formula, symmetry, system, method, remark, result
HgILi, No. 63, -, r²SCAN+rVV10, -, magnetic moment 0.0 μB/atom
Li3NbO4, No. 11, -, r²SCAN+rVV10, -, ω_max(Γ) without LO-TO splitting 817 cm-1; Raman efficiency of the most intense line between 120 and 400 cm⁻¹ 55.4 10⁻⁹ per cm and steradian; combined scattering efficiency of all Raman peaks from 120 to 400 cm⁻¹ (longitudinal optical phonons omitted) 327.3 10⁻⁹ per cm and steradian; area of the most intense Raman band in the 120–400 cm⁻¹ range as a percentage of the full-spectrum area 5 %
Cu2Ga2Te3S, C2, -, r2SCAN, -, formation enthalpy -0.4 eV/atom
Be23Hf6, No. 225, -, r2SCAN, the magnetic order is undecided, magnetic moment 0.0 μB/atom
HgInMg4, No. 47, -, r2SCAN, -, volume per atom 22 Å³/atom
In2MgSe4, No. 11, -, r²SCAN+rVV10, -, magnetic moment 0.0 μB/atom
AgCsTe3Zr, No. 63, -, HSE06, -, calculated bandgap 0.3 eV
Br5Cd3I, No. 31, -, r2SCAN, -, formation enthalpy -1.0 eV/atom
NaLaSnSe4, Ama2, -, r²SCAN+rVV10, -, formation enthalpy -1.3 eV/atom
SnZr3, No. 63, -, PBEsol, -, average linear CTE at room temperature from full quasi-harmonic PBEsol calculations 8.7 ×10⁻⁶ K⁻¹; PBEsol thermal expansion mode cancellation ratio −α_neg/α_pos at room temperature 0.0 %
CO4Th, No. 38, -, r2SCAN, -, electronic contribution to the dielectric constant 3.86
HfO9Re2, No. 115, -, HSE06, -, "calculated smallest direct band-gap energy Eg,dir 3.87 eV"
Ge2PoI2, R3m, -, r²SCAN+rVV10, -, magnetic moment 0.0 μB/atom
L10 HgPd, -, -, r2SCAN, -, magnetic moment 0.0 μB/atom
Rb2GeTe2Se, C2/m, -, r²SCAN+rVV10, -, dn_avg/dP 98.67 10⁻³ per GPa; maximum stress-optic coefficient 168.3 per TPa; maximum acousto-optic figure of merit M2 for longitudinal waves 585.19 10⁻¹⁵ s³/kg; highest value of the Brillouin figure n⁷p²/(ρv) 1689.2 10⁻⁹ m² s/kg
Cs3I4K, No. 221, -, r²SCAN+rVV10, -, dn_avg/dP 42.32 10⁻³ per GPa; maximum acousto-optic figure of merit M2 for longitudinal waves 46.71 10⁻¹⁵ s³/kg; highest value of the Brillouin figure n⁷p²/(ρv) 331.9 10⁻⁹ m² s/kg
PtSr3, No. 140, "wavelength: 633, thickness: 10", PBE, -, smallest principal plasma frequency ħω_p 2.49 eV; reflectance at 633 nm 48 %; negative of the ratio of the real to the imaginary part of the permittivity at 633 nm 0.23; L* colour parameter 71; a* value 7; b* component in CIE L*a*b* color space -6
CrNa2Se2, No. 72, -, "r²SCAN+rVV10, averaged at 300 K", -, ⟨mh*⟩ 5.28 m_0
NaNi2Ti, No. 225, -, r2SCAN, -, volume per atom 14 Å³/atom
NbO10P3, No. 2, -, r2SCAN, -, electronic contribution to the dielectric constant 2.62; minimum optical phonon frequency at q = 0 66 cm-1; highest phonon frequency at Γ with the non-analytical term correction 1388 cm-1
OsSi3Sr, No. 107, -, r2SCAN, -, volume per atom 18 Å³/atom
RbNa2Nb3O9, Pmc21, -, HSE06, -, "calculated smallest direct band-gap energy Eg,dir 3.66 eV"
Al4As2O9, No. 165, -, HSE06, -, "calculated smallest direct band-gap energy Eg,dir 6.17 eV"
Hf2MoTc, Fm-3m, -, r2SCAN, -, magnetic moment 0.0 μB/atom
NaBi2InO6, P21, temperature: 300, "Boltzmann equation in PET-MAD, on a structure that the potential relaxed and DFT didn't", -, "MLIP-BTE fraction of phonon thermal conductivity arising from intermode tunneling at room temperature 44 %; four-phonon scattering fraction for heat-carrying phonons at room temperature (BTE, MLIP) 16 %; Λ at κ_cum/κL = 0.5 (MLP-based phonon BTE, 300 K) 8.6 nm"
cubic Laves phase Os2Th, -, -, PBEsol, -, clean-limit coherence length 46 nm; product λ⟨ω²⟩ of EPC constant and mean square phonon frequency 113 meV²; spread of SC gap Δ(k) over the FS 54 %; London magnetic penetration depth of the defect-free crystal 91 nm; ωln 9.7 meV
half-Heusler MgNiSb, -, -, r²SCAN+rVV10, -, volume per atom 18 Å³/atom
Li7BaCd, P4/mmm, -, r²SCAN+rVV10, -, crystallographic density Dx 2.17 g/cm^3; ΔE vs. competing phases 52 meV atom⁻¹; E_coh 1.68 eV/atom; density of states at the Fermi level 0.58 per eV per atom
CuSiTh, No. 194, -, "r²SCAN+rVV10, for the best-conducting or the mean polarisation", above a zero of ε1 at 0.66 eV that is too damped to count, lowest plasmon energy (best-conducting or mean polarization) 14.86 eV
NbZn4Zr, No. 216, -, PBEsol, -, maximum atomic magnetic moment μ_max 0.26 Bohr magnetons; spontaneous magnetization 0.07 T; absolute value of the spin polarization at EF 55 %; energy gain of the FM state over the most stable alternative spin configuration 8 meV per magnetic atom
F2MoO2, No. 160, -, r2SCAN, -, volume per atom 16 Å³/atom
K3Na2I5, Immm, -, r²SCAN+rVV10, -, formation enthalpy -1.6 eV/atom